With optB86b-vdW, we obtain for a 4-layer stack of GaS in AbbA CaaC BccB CbbC stacking (sites lettered from the bottom, anions in capitals) (remark: not checked against measurements; this method probably binds layers somewhat too strongly) an interlayer adhesion energy per interface of 19.23 meV/Å^2.
With optB86b-vdW, we obtain for a PtSe₂-supported SnSSe layer (Se-Sn-S bottom to top) under the AbC AcB → AbC BaC sliding transition (registry given bottom first, anions in caps, strained to a shared lattice constant a) (remark: not checked against measurements; sensitive to the choice of valence shells) an interlayer binding energy density in AbC BaC stacking of 21.60 meV/Å^2, an energy barrier for layer sliding, leaving AbC BaC stacking of 18.54 meV per unit cell, an area-normalised sliding barrier from the AbC BaC stacking of 1.540 meV/Å^2, an energy barrier for layer sliding, leaving AbC AcB stacking of 15.44 meV per unit cell and a peak interlayer shear stress out of AbC BaC stacking of 323 MPa.
With rev-vdW-DF2, we obtain for a bilayer of GaSe-type Ga2SeTe (Se-Ga-Ga-Te from the bottom) on ZrSe2 sliding from AbC AbbA to AbC BccB stacking (registry given bottom first, anions in caps, strained to a shared lattice constant a) (remark: not checked against measurements; rough, as the gap is nearly or fully closed; sensitive to the choice of valence shells) an interlayer binding energy (in AbC AbbA stacking) of 17.96 meV/Å², an energy barrier to sliding out of AbC AbbA stacking of 30.53 meV per unit cell, a ΔE/A for sliding out of AbC AbbA stacking of 2.371 meV/Å^2, an interlayer sliding barrier for sliding away from AbC BccB stacking of 5.83 meV per unit cell and a peak interlayer shear stress (out of AbC AbbA stacking) of 455 MPa.
With LDA, we obtain for a 6-layer stack of WS2 in AbA BcB AbA CaC BcB CaC stacking (sites lettered from the bottom, anions in capitals) (remark: not checked against measurements; the LDA lacks long-range dispersion) an interlayer adhesion energy per interface of 12.09 meV/Å^2.
With LDA, we obtain for a bilayer of boron phosphide on MoSSe (Se-Mo-S from the bottom) sliding from AbA Bc to AbA Ca stacking (sites lettered from the bottom, anions in capitals, strained to a common lattice) (remark: not checked against measurements; the LDA lacks long-range dispersion) an interlayer binding energy (in AbA Bc stacking) of 13.71 meV/Å².
With rev-vdW-DF2, we obtain for sliding parallel MoSi₂N₄ bilayer, from AbBcBbA BcCaCcB to AbBcBbA CaAbAaC stacking (stacking written from the bottom layer up, anion sites capitalized) (remark: not checked against measurements; this method probably binds layers somewhat too strongly) a binding energy between the layers of 22.80 meV/Å^2, a sliding activation barrier Ea of 11.37 meV per unit cell and a barrier height per unit area along the sliding path of 1.557 meV/Å^2.
With optB86b-vdW, we obtain for a 4-layer MoS₂ slab with the stacking sequence AbA/BaB/AcA/CaC (stacking written from the bottom layer up, anion sites capitalized) (remark: not checked against measurements; this method probably binds layers somewhat too strongly) an interlayer adhesion energy per interface of 25.30 meV/Å^2.
Calculations on a stack of MoSe2, WSe2 and WSe2 (bottom to top) in AbA CaC AbA stacking (sites lettered from the bottom, anions in capitals, strained to a common lattice) with optB86b-vdW (remark: not checked against measurements; sensitive to the choice of valence shells) yield an interlayer adhesion energy per interface of 24.79 meV/Å^2.
Calculations on 1L-PtSe₂ on polar 1L-CuGaP₂Se₆ (√3×√3 overlayer rotated by 30° on a 1×1 polar layer strained to match it, the polar layer's out-of-plane polarization pointing into PtSe₂, which sits on the side holding the Cu) with r²SCAN+rVV10 (remark: not checked against measurements) yield a binding energy between the layers of 18.78 meV/Å^2, a van der Waals gap (distance between facing atomic planes) of 3.150 angstrom, an electrostatic potential difference (top vacuum minus bottom vacuum) of 0.221 V and an areal density of electrons transferred from the polar layer to PtSe₂ of 5.53 ×10¹² cm⁻².
Calculations on a 5-layer stack of BN in Ab Bc Ca Bc Cb stacking (sites lettered from the bottom, anions in capitals) with optB86b-vdW (remark: not checked against measurements; this method probably binds layers somewhat too strongly) yield an interlayer adhesion energy per interface of 25.49 meV/Å^2.
Calculations on 5-layer MoSe₂ stacked AbA BcB AbA BcB CaC from bottom to top (stacking written from the bottom layer up, anion sites capitalized) with rev-vdW-DF2 (remark: not checked against measurements; sensitive to the choice of valence shells) yield an interlayer adhesion energy per interface of 22.60 meV/Å^2.
With LDA, we obtain for an antiparallel bilayer of GaSe-type GaTe sliding from AbbA BaaB to AbbA CbbC stacking (stacking written from the bottom layer up, anion sites capitalized) (remark: not checked against measurements; the LDA lacks long-range dispersion) an interlayer binding energy (in AbbA CbbC stacking) of 10.05 meV/Å².
Calculations on a HfSe₂-supported HfSSe layer (S-Hf-Se bottom to top) under the AbC AbC → AbC BcA sliding transition (registry given bottom first, anions in caps, strained to a shared lattice constant a) with rev-vdW-DF2 (remark: not checked against measurements; sensitive to the choice of valence shells) yield a layer–layer binding energy Eb in the AbC AbC stacking of 19.33 meV/Å^2, a sliding energy barrier from AbC AbC stacking of 31.48 meV per unit cell, an energy barrier per unit area for interlayer sliding away from AbC AbC stacking of 2.650 meV/Å^2, a sliding barrier out of AbC BcA stacking of 2.97 meV per unit cell and an ideal interlayer shear strength for sliding from AbC AbC stacking of 481 MPa.
Calculations on a bilayer of GaSe-type Ga2SSe (S-Ga-Ga-Se from the bottom) on HfS2 sliding from AbC AbbA to AbC BccB stacking (sites lettered from the bottom, anions in capitals, strained to a common lattice) with optB86b-vdW (remark: not checked against measurements; sensitive to the choice of valence shells) yield an interlayer binding energy (in AbC AbbA stacking) of 20.44 meV/Å², an energy barrier to sliding out of AbC AbbA stacking of 22.01 meV per unit cell, a ΔE/A for sliding out of AbC AbbA stacking of 1.910 meV/Å^2, an interlayer sliding barrier for sliding away from AbC BccB stacking of 7.32 meV per unit cell and a peak interlayer shear stress (out of AbC AbbA stacking) of 406 MPa.
With optB86b-vdW, we obtain for a 6-layer stack of WSe2 in AbA BcB CaC AbA BcB CaC stacking (sites lettered from the bottom, anions in capitals) (remark: not checked against measurements; sensitive to the choice of valence shells) an interlayer adhesion energy per interface of 24.85 meV/Å^2.
With r²SCAN+rVV10, we obtain for a HfS₂-supported PtSSe layer (Se-Pt-S bottom to top) under the AbC AcB → AbC BaC sliding transition (registry given bottom first, anions in caps, strained to a shared lattice constant a) (remark: not checked against measurements) an interlayer binding energy density in AbC AcB stacking of 17.82 meV/Å^2, an energy barrier for layer sliding, leaving AbC AcB stacking of 22.18 meV per unit cell, an area-normalised sliding barrier from the AbC AcB stacking of 1.958 meV/Å^2, an energy barrier for layer sliding, leaving AbC BaC stacking of 6.02 meV per unit cell and a peak interlayer shear stress out of AbC AcB stacking of 396 MPa.
Calculations on a 5-layer stack of InSe in AbbA CaaC AbbA BccB CaaC stacking (sites lettered from the bottom, anions in capitals) with r²SCAN+rVV10 (remark: not checked against measurements) yield an interlayer adhesion energy per interface of 14.89 meV/Å^2, an electrostatic potential step Δφ across the slab (vacuum above minus below) of -1.0 mV and a 2D electric polarization along the upward surface normal of -0.009 pC/m.
With rev-vdW-DF2, we obtain for an antiparallel bilayer of PbCl₂ in the CdI₂ structure undergoing interlayer sliding from AbC AcB to AbC BaC stacking (stacking written from the bottom layer up, anion sites capitalized) (remark: not checked against measurements; this method probably binds layers somewhat too strongly) a binding energy between the layers of 10.71 meV/Å^2, a sliding activation barrier Ea of 25.95 meV per unit cell and a barrier height per unit area along the sliding path of 1.615 meV/Å^2.
Calculations on 1L-PtS₂ on polar 1L-CuGaP₂Se₆ (√3×√3 PtS₂ on the Cu-free side of the 1×1 polar layer, rotated 30°, polar layer strained to match and polarized away from the interface) with optB86b-vdW (remark: not checked against measurements; the polarity is only the starting one, as the polar layer doesn't keep both; sensitive to the choice of valence shells) yield a binding energy between the layers of 23.89 meV/Å^2 and a van der Waals gap (distance between facing atomic planes) of 2.960 angstrom.
With optB86b-vdW, we obtain for a MoS₂ bilayer capped with a WS₂ monolayer and stacked AbA BaB AcA from bottom to top (registry given bottom first, anions in caps, strained to a shared lattice constant a) (remark: not checked against measurements; this method probably binds layers somewhat too strongly) an interlayer adhesion energy per interface of 25.18 meV/Å^2.
Calculations on a bilayer of GaSe-type Ga2SSe (S-Ga-Ga-Se from the bottom) on H-MoTe2 sliding from AbA BccB to AbA CaaC stacking (registry given bottom first, anions in caps, strained to a shared lattice constant a) with LDA (remark: not checked against measurements; the LDA lacks long-range dispersion) yield an interlayer binding energy (in AbA BccB stacking) of 11.14 meV/Å².
With optB86b-vdW, we obtain for a bilayer of GaSe-type GaInS2 (S-Ga-In-S from the bottom) on ZrS2 sliding from AbC AccA to AbC BaaB stacking (sites lettered from the bottom, anions in capitals, strained to a common lattice) (remark: not checked against measurements; this method probably binds layers somewhat too strongly) an interlayer binding energy (in AbC AccA stacking) of 20.16 meV/Å², an E_barrier for interlayer sliding out of AbC AccA stacking of 19.44 meV per unit cell, a sliding energy barrier per unit area out of AbC AccA stacking of 1.650 meV/Å^2 and a sliding energy barrier per cell from AbC BaaB stacking of 8.47 meV per unit cell.
With optB86b-vdW, we obtain for a stack of α-In2Se3 (fourfold side down), α-In2Se3 (fourfold side down) and α-In2Se3 (fourfold side up) (bottom to top) in AbBcA BcCaB CbAaC stacking (stacking written from the bottom layer up, anion sites capitalized) (remark: not checked against measurements; rough, as the gap is nearly or fully closed; sensitive to the choice of valence shells) an interlayer adhesion energy per interface of 20.28 meV/Å^2.
Calculations on a bilayer of MoSiGeN4 (N-Si-N-Mo-N-Ge-N from the bottom) on MoSi2N4 sliding from AbBcBbA BcCaCcB to AbBcBbA CaAbAaC stacking (sites lettered from the bottom, anions in capitals, strained to a common lattice) with optB86b-vdW (remark: not checked against measurements; this method probably binds layers somewhat too strongly) yield an interlayer binding energy (in AbBcBbA BcCaCcB stacking) of 26.81 meV/Å², a sliding barrier (out of AbBcBbA BcCaCcB stacking) of 12.43 meV per unit cell, a sliding barrier per area (out of AbBcBbA BcCaCcB stacking) of 1.675 meV/Å² and a sliding barrier (out of AbBcBbA CaAbAaC stacking) of 12.40 meV per unit cell.
Calculations on monolayer boron phosphide on a polar monolayer of CuInP2Se6 (2×2 on 1×1 cells, the polar layer strained to fit, the polar layer's dipole away from boron phosphide, which lies on its side without the Cu) with rev-vdW-DF2 (remark: not checked against measurements; sensitive to the choice of valence shells) yield a binding energy between the layers of 16.30 meV/Å^2 and a van der Waals gap (distance between facing atomic planes) of 3.610 angstrom.
With optB86b-vdW, we obtain for 1L-PtSe₂ on polar 1L-CuBiP₂Se₆ (√3×√3 PtSe₂ on the Cu-free side of the 1×1 polar layer, rotated 30°, polar layer strained to match and polarized away from the interface) (remark: not checked against measurements; sensitive to the choice of valence shells) a binding energy between the layers of 21.95 meV/Å^2 and a van der Waals gap (distance between facing atomic planes) of 3.090 angstrom.
Calculations on a stack of α-In2Se3-type In2S3 (fourfold side down), α-In2Se3-type In2S3 (fourfold side down) and α-In2Se3-type In2S3 (fourfold side up) (bottom to top) in AbBcA BcCaB CbAaC stacking (stacking written from the bottom layer up, anion sites capitalized) with optB86b-vdW (remark: not checked against measurements; rough, as the gap is nearly or fully closed; this method probably binds layers somewhat too strongly) yield an interlayer adhesion energy per interface of 19.86 meV/Å^2.